crystal; symmetry; system; experimental value; theory; remark; result
PtPdSi2; Pmn21; shear strain of +3.38% between the [001] and [100] directions; -; GGA-PBEsol; -; "near-Fermi-level density of states (DOS, window half-width ≈ 0.2 eV) 0.237 states/eV per atom; strain energy 4.788 meV atom⁻¹; shear stress σ_s 3.068 GPa"
CaHfAs2; R-3m; +1% (0001) biaxial strain; -; rev-vdW-DF2; -; "near-Fermi-level density of states (DOS, window half-width ≈ 0.2 eV) 0.138 states/eV per atom; strain energy 1.958 meV atom⁻¹; mean in-plane stress σ_∥ (positive = tensile) 1.360 GPa"
CoPd; P-6m2; -1.5% uniaxial strain along [0001]; unstrained CoPd (phase not stated): ordered moment = 1.97 μB (for Co, neutron diffraction); GGA-PBEsol; -; "near-Fermi-level density of states (DOS, window half-width ≈ 0.2 eV) 1.019 states/eV per atom; average v_F 3.319 10⁵ m/s; DOS spin polarization near E_F -73.60 %; largest atomic spin magnetic moment 1.913 μ_B; strain energy 2.888 meV atom⁻¹; uniaxial stress (tension positive) -4.847 GPa"
Pt6Si2Ge; P-6; -; -; MS2; -; near-Fermi-level density of states (DOS, window half-width ≈ 0.2 eV) 0.200 states/eV per atom
C54 TiSi2; Fddd; -1% (001) biaxial strain; -; r²SCAN; -; near-Fermi-level density of states (DOS, window half-width ≈ 0.2 eV) 0.345 states/eV per atom
Ir2PtNiSi4; Amm2; -3.6% (010) biaxial strain; -; GGA-PBEsol; -; "near-Fermi-level density of states (DOS, window half-width ≈ 0.2 eV) 0.396 states/eV per atom; strain energy 17.64 meV atom⁻¹; mean in-plane stress σ_∥ (positive = tensile) -3.024 GPa"
L10 NiPd; P4/mmm; -; -; r²SCAN; -; "near-Fermi-level density of states (DOS, window half-width ≈ 0.2 eV) 1.408 states/eV per atom; average v_F 3.023 10⁵ m/s; DOS spin polarization near E_F -82.39 %; largest atomic spin magnetic moment 0.934 μ_B"
Au5Sn; R32; uniaxial strain ε = -4.5% along [1-100]; -; GGA-PBE; -; "near-Fermi-level density of states (DOS, window half-width ≈ 0.2 eV) 0.267 states/eV per atom; strain energy 8.948 meV atom⁻¹; uniaxial stress (tension positive) -3.913 GPa"
YRu3Si2; P6/mmm; -1% biaxial strain in the (0001) plane; -; GGA-PBEsol; doubtful: the k-mesh, or the interpolation on it, may be too coarse; near-Fermi-level density of states (DOS, window half-width ≈ 0.2 eV) 0.940 states/eV per atom
ordered Ba0.5Ca0.5NbO3; Amm2; at the lattice parameters of BaCaTi2O6; -; GGA-PBE; doubtful; near-Fermi-level density of states (DOS, window half-width ≈ 0.2 eV) 0.227 states/eV per atom
Au7Zn; P2/m; uniaxial strain ε = -1.5% along [010]; -; LDA; -; near-Fermi-level density of states (DOS, window half-width ≈ 0.2 eV) 0.283 states/eV per atom
Ta2HfC3; I4/mmm; -; -; AM05; -; near-Fermi-level density of states (DOS, window half-width ≈ 0.2 eV) 0.281 states/eV per atom
VPt3; Pm-3m; at the lattice parameters of FePt3; -; GGA-PBEsol; doubtful; near-Fermi-level density of states (DOS, window half-width ≈ 0.2 eV) 1.054 states/eV per atom
AlCu; P4/mmm; -; -; GGA-PBEsol; -; "near-Fermi-level density of states (DOS, window half-width ≈ 0.2 eV) 0.323 states/eV per atom; average v_F 9.470 10⁵ m/s"
HfZrTiN3; P3m1; uniaxial strain ε = +1.6% along [11-20]; -; AM05; -; near-Fermi-level density of states (DOS, window half-width ≈ 0.2 eV) 0.339 states/eV per atom
ScBN2; Aem2; -; -; rev-vdW-DF2; -; near-Fermi-level density of states (DOS, window half-width ≈ 0.2 eV) 0.050 states/eV per atom
CsTiBr3; P63/mmc; +3% uniaxial strain along [1-100], other dimensions held; -; revPBE; -; "near-Fermi-level density of states (DOS, window half-width ≈ 0.2 eV) 0.785 states/eV per atom; DOS spin polarization near E_F 80.01 %; largest atomic spin magnetic moment 1.408 μ_B"
TiAgAl2; P4/mmm; -; -; revPBE; -; "near-Fermi-level density of states (DOS, window half-width ≈ 0.2 eV) 0.495 states/eV per atom; average v_F 4.490 10⁵ m/s"
Fe5Co2; Fmmm; -; -; GGA-PBEsol; doubtful; near-Fermi-level density of states (DOS, window half-width ≈ 0.2 eV) 0.855 states/eV per atom
SrPbCuO3; Imm2; under an applied pressure of 5 GPa; -; PBE+D3; -; near-Fermi-level density of states (DOS, window half-width ≈ 0.2 eV) 0.129 states/eV per atom
Tl4C3; R-3m; -; -; PBE+D3(BJ); -; near-Fermi-level density of states (DOS, window half-width ≈ 0.2 eV) 0.177 states/eV per atom
CV2; P-3m1; -; -; r²SCAN; -; "near-Fermi-level density of states (DOS, window half-width ≈ 0.2 eV) 0.410 states/eV per atom; average v_F 2.429 10⁵ m/s"
Ti2VCN2; P-3m1; -; -; GGA-PBE; doubtful; "near-Fermi-level density of states (DOS, window half-width ≈ 0.2 eV) 0.476 states/eV per atom; polarization-averaged intraband plasma energy 4.747 eV; in-plane Drude plasma frequency 4.761 eV; bare c-axis plasma frequency ω_p,c 4.718 eV; ρ_0λ averaged over transport directions 9.845 10⁻¹⁶ Ω m²; in-plane ρλ product 9.267 10⁻¹⁶ Ω m²"
WSi2; Fm-3m; -; -; r²SCAN; -; "near-Fermi-level density of states (DOS, window half-width ≈ 0.2 eV) 0.708 states/eV per atom; average v_F 5.350 10⁵ m/s; E − E(P6222) 825.9 meV atom⁻¹"
CuPbAs; P42/mmc; -; -; r²SCAN; -; near-Fermi-level density of states (DOS, window half-width ≈ 0.2 eV) 0.178 states/eV per atom
ScTi6Nb; P-6m2; shear strain of +4.5% between the [1-100] and [0001] directions; -; GGA-PBE; -; near-Fermi-level density of states (DOS, window half-width ≈ 0.2 eV) 1.125 states/eV per atom
ordered Hf0.25Zr0.75C; Pm-3m; -2.4% (110) biaxial strain; -; GGA-PBEsol; -; "near-Fermi-level density of states (DOS, window half-width ≈ 0.2 eV) 0.146 states/eV per atom; strain energy 25.10 meV atom⁻¹; mean in-plane stress σ_∥ (positive = tensile) -13.76 GPa"
TaMoSe4; -; sheet, uniaxial strain ε_yy = +1.5%, y in-plane and ⊥ shortest lattice vector; -; rev-vdW-DF2; -; near-Fermi-level density of states (DOS, window half-width ≈ 0.2 eV) 0.570 states/eV per atom
LaNiBN; P4/nmm; +2.4% (110) biaxial strain; -; GGA-PBEsol; -; "near-Fermi-level density of states (DOS, window half-width ≈ 0.2 eV) 0.451 states/eV per atom; strain energy 13.09 meV atom⁻¹; mean in-plane stress σ_∥ (positive = tensile) 6.758 GPa"
Ta4Ge3C; Pm; -; -; GGA-PBE; -; near-Fermi-level density of states (DOS, window half-width ≈ 0.2 eV) 0.510 states/eV per atom
Pt2PdNiSi4; Pm; -; -; SCAN; -; near-Fermi-level density of states (DOS, window half-width ≈ 0.2 eV) 0.245 states/eV per atom
Pt2GeSi; Pmn21; -; -; GGA-PBE; -; near-Fermi-level density of states (DOS, window half-width ≈ 0.2 eV) 0.251 states/eV per atom